Simulation summary

alpha-Al2O3, C-Zn pair (C_Al–Zn_Al), charge +2, spin 1, about C1 symmetry, nucleus: O with 2 Al at 1.86 to 1.90 Å and 1 Zn at 1.96 Å, with the most spin / PBEsol on HSE06 geometries / Fermi contact hyperfine coupling a_iso of ¹⁷O: -13.1 MHz / A_dip(¹⁷O) (A∥ = A_iso + 2A_dip): -39.9 MHz / ¹⁷O NQCC: -7.92 MHz / site spin magnetisation (Voronoi-cell integration): 0.560 electrons
baddeleyite (ZrO2), Mg-Ti pair (Mg_Zr–Ti_Zr), charge -1, spin 1/2, about C1 symmetry, nucleus: O with 3 Zr at 2.03 to 2.18 Å, 2.93 Å from the atom with the most spin / DD-PBE0 on HSE06 geometries (remark: this charge is never the stable one) / Fermi contact hyperfine coupling a_iso of ¹⁷O: -3.39 MHz / A_dip(¹⁷O) (A∥ = A_iso + 2A_dip): -4.35 MHz / ¹⁷O NQCC: -0.89 MHz / site spin magnetisation (Voronoi-cell integration): 0.024 electrons
HfSiO4 [I41/amd], La on Hf's site next to a vacancy of O, charge 0, spin 1/2, about Cs symmetry, nucleus: O with 1 Si at 1.61 Å, 1 Hf at 2.16 Å and 1 La at 2.31 Å, 5.65 Å from the atom with the most spin / DD-PBE0 on HSE06 geometries (remark: this charge is never the stable one) / Fermi contact hyperfine coupling a_iso of ¹⁷O: -6.50 MHz / A_dip(¹⁷O) (A∥ = A_iso + 2A_dip): -0.78 MHz / ¹⁷O NQCC: -2.87 MHz / site spin magnetisation (Voronoi-cell integration): 0.005 electrons
HfZrO4 [Pc], Al on Hf's site next to Al on Hf's site, polar orthorhombic phase, Hf and Zr in alternate (001) planes, charge -1, spin 1/2, about C1 symmetry, nucleus: O with 1 Al at 1.86 Å, 1 Zr at 2.17 Å and 1 Hf at 2.26 Å, 2.86 Å from the atom with the most spin / r2SCAN on HSE06 geometries (remark: this charge is never the stable one; in a test radical the isotropic part was over 25% off the all-electron value) / Fermi contact hyperfine coupling a_iso of ¹⁷O: -8.42 MHz / A_dip(¹⁷O) (A∥ = A_iso + 2A_dip): -6.94 MHz
α-quartz SiO2 [P3221], Bi on Si's site, charge 0, spin 1/2, about C1 symmetry, nucleus: O with 1 Si at 1.61 Å and 1 Bi at 2.02 Å, 3.38 Å from the atom with the most spin / HSE / Fermi contact hyperfine coupling a_iso of ¹⁷O: -50.3 MHz / A_dip(¹⁷O) (A∥ = A_iso + 2A_dip): -18.6 MHz / ¹⁷O NQCC: -5.90 MHz / nuclear quadrupole coupling asymmetry η: 0.57 / site spin magnetisation (Voronoi-cell integration): 0.101 electrons / N_s↑ − N_s↓ in the atom's PAW sphere: 0.006 electrons
ferroelectric orthorhombic HfO2, Zr-Zr pair (Zr_Hf–Zr_Hf), charge -1, spin 1/2, about C1 symmetry, nucleus: O with 2 Hf at 2.01 to 2.08 Å and 1 Zr at 2.19 Å, 3.58 Å from the atom with the most spin / HSE (remark: the electron may be partly the host's own) / Fermi contact hyperfine coupling a_iso of ¹⁷O: -16.4 MHz / A_dip(¹⁷O) (A∥ = A_iso + 2A_dip): -4.40 MHz / ¹⁷O NQCC: 1.85 MHz / nuclear quadrupole coupling asymmetry η: 0.59 / site spin magnetisation (Voronoi-cell integration): 0.061 electrons / N_s↑ − N_s↓ in the atom's PAW sphere: 0.002 electrons
wurtzite ZnO [P63mc], Pd on Zn's site, charge +1, spin 3/2, about C3v symmetry, nucleus: O with 4 Zn at 1.96 to 1.97 Å, 5.0 Å from the atom with the most spin, mean of 3 alike / HSE / Fermi contact hyperfine coupling a_iso of ¹⁷O: -0.68 MHz / A_dip(¹⁷O) (A∥ = A_iso + 2A_dip): -0.44 MHz / ¹⁷O NQCC: -0.19 MHz / nuclear quadrupole coupling asymmetry η: 0.48 / site spin magnetisation (Voronoi-cell integration): 0.006 electrons / integrated p spin density inside the atomic PAW sphere: 0.006 electrons
hexagonal La2O3 [P-3m1], Si on La's site next to a vacancy of O, charge +2, spin 1/2, on the O site with 6 La at a mean 2.73 Å, about Cs symmetry, nucleus: O with 1 Si at 1.65 Å and 3 La at 2.65 to 2.84 Å, 5.35 Å from the atom with the most spin, mean of 2 alike / DD-PBE0 on HSE06 geometries / Fermi contact hyperfine coupling a_iso of ¹⁷O: -6.73 MHz / A_dip(¹⁷O) (A∥ = A_iso + 2A_dip): -1.27 MHz / ¹⁷O NQCC: -3.09 MHz / site spin magnetisation (Voronoi-cell integration): 0.041 electrons
tetragonal TiSrO3, Mg-H pair (Mg_Ti–H_i), charge 0, spin 1/2, about C1 symmetry, nucleus: O with 1 Ti at 2.02 Å, 1 Mg at 2.05 Å and 3 Sr at 2.77 to 2.81 Å, with the most spin / DD-PBE0 on HSE06 geometries (remark: this charge is never the stable one; some of the distortion may be the host's own) / Fermi contact hyperfine coupling a_iso of ¹⁷O: -31.9 MHz / A_dip(¹⁷O) (A∥ = A_iso + 2A_dip): -103 MHz / ¹⁷O NQCC: -12.5 MHz / site spin magnetisation (Voronoi-cell integration): 0.688 electrons
cubic Y2O3 [Ia-3, no. 206], Ge-N pair (Ge_Y–N_O), charge -1, spin 1/2, on the Y site with 6 O at a mean 2.28 Å, about C1 symmetry, nucleus: O with 3 Y at 2.19 to 2.20 Å, 2.9 Å from the atom with the most spin / r2SCAN on HSE06 geometries (remark: this charge is never the stable one; in a test radical the isotropic part was over 25% off the all-electron value) / Fermi contact hyperfine coupling a_iso of ¹⁷O: -25.2 MHz / A_dip(¹⁷O) (A∥ = A_iso + 2A_dip): -5.25 MHz
MgO [Fm-3m], B on Mg's site next to Ti on Mg's site, charge +1, spin 1, about C1 symmetry, nucleus: O with 5 Mg at 2.09 to 2.13 Å and 1 Ti at 2.13 Å, 2.13 Å from the atom with the most spin / DD-PBE0 on HSE06 geometries / Fermi contact hyperfine coupling a_iso of ¹⁷O: 0.62 MHz / A_dip(¹⁷O) (A∥ = A_iso + 2A_dip): -2.18 MHz / ¹⁷O NQCC: 0.51 MHz / site spin magnetisation (Voronoi-cell integration): 0.035 electrons
4H-SiC, C-O pair (C_Si–O_C), 4H polytype, charge +1, spin 1/2, on the hexagonal site of C and the quasi-cubic site of Si, about Cs symmetry, nucleus: O with 3 Si at 1.83 Å, part of the defect, 2.79 Å from the atom with the most spin / DD-PBE0 on HSE06 geometries / Fermi contact hyperfine coupling a_iso of ¹⁷O: -35.4 MHz / A_dip(¹⁷O) (A∥ = A_iso + 2A_dip): -1.33 MHz / ¹⁷O NQCC: 6.62 MHz / site spin magnetisation (Voronoi-cell integration): 0.018 electrons
rutile TiO2, Al-F pair (Al_Ti–F_O), charge +1, spin 1/2, about C1 symmetry, nucleus: O with 2 Ti at 1.90 to 1.99 Å and 1 Al at 1.92 Å, 2.67 Å from the atom with the most spin / r2SCAN on HSE06 geometries (remark: in a test radical the isotropic part was over 25% off the all-electron value) / Fermi contact hyperfine coupling a_iso of ¹⁷O: -6.85 MHz / A_dip(¹⁷O) (A∥ = A_iso + 2A_dip): -5.59 MHz
beta-Ga2O3, C-Ti pair (C_O–Ti_Ga), charge 0, spin 1/2, on the Ga site with 6 O at a mean 2.00 Å and the O site with 3 Ga at a mean 1.87 Å, about Cs symmetry, nucleus: O with 3 Ga at 1.84 to 1.96 Å, 3.02 Å from the atom with the most spin / HSE (remark: this charge is never the stable one) / Fermi contact hyperfine coupling a_iso of ¹⁷O: -8.76 MHz / A_dip(¹⁷O) (A∥ = A_iso + 2A_dip): -3.85 MHz / ¹⁷O NQCC: 6.49 MHz / nuclear quadrupole coupling asymmetry η: 0.00 / site spin magnetisation (Voronoi-cell integration): 0.027 electrons / N_s↑ − N_s↓ in the atom's PAW sphere: 0.001 electrons
rutile SnO2 [P42/mnm], Ca on Sn's site, charge -1, spin 1/2, about Cs symmetry, nucleus: O with 3 Sn at 2.07 to 2.10 Å, 2.84 Å from the atom with the most spin, mean of 2 alike / DD-PBE0 on HSE06 geometries / Fermi contact hyperfine coupling a_iso of ¹⁷O: -2.47 MHz / A_dip(¹⁷O) (A∥ = A_iso + 2A_dip): -4.21 MHz / ¹⁷O NQCC: 6.34 MHz / site spin magnetisation (Voronoi-cell integration): 0.021 electrons